Q: What does DD-PBE0 on HSE06 geometries give for a vacancy–oxygen defect pair (V_{Si}–O_{i}) in 4H-CSi (P6_3mc) (4H polytype, charge +1, spin 1/2, on the hexagonal site of Si, about Cs symmetry, nucleus: Si with 4 C at 1.87 to 1.98 Å, 3.15 Å from the atom with the most spin) (remark: a lower, rearranged state exists; the isotropic part lacks core polarization)?
A: The A_iso(²⁹Si) is 2.63 MHz and the anisotropic HF interaction constant b for ²⁹Si (defined by A∥ = a + 2b) is -0.43 MHz.

Q: What does PBEsol on HSE06 geometries give for a vacancy–vacancy defect pair (V_{Si}–V_{Si}) in Si-I (charge +1, spin 1/2, about C2h symmetry, nucleus: Si with 4 Si at 2.35 to 2.37 Å, 3.8 Å from the atom with the most spin, mean of 2 alike) (remark: the ground state is unsure; not the lowest state that a search found; the isotropic part lacks core polarization)?
A: The A_iso(²⁹Si) is -17.3 MHz and the anisotropic HF interaction constant b for ²⁹Si (defined by A∥ = a + 2b) is -2.69 MHz.

Task: estimate the PBEsol on HSE06 geometries result for yttrium at the silicon position (Y_{Si}) in beta-N4Si3 (charge +1, spin 1, about Cs symmetry, nucleus: Si with 4 N at 1.69 to 1.78 Å, 1.78 Å from the atom with the most spin) (remark: the isotropic part lacks core polarization).
Answer: A_iso(²⁹Si) 13.4 MHz and anisotropic HF interaction constant b for ²⁹Si (defined by A∥ = a + 2b) -0.99 MHz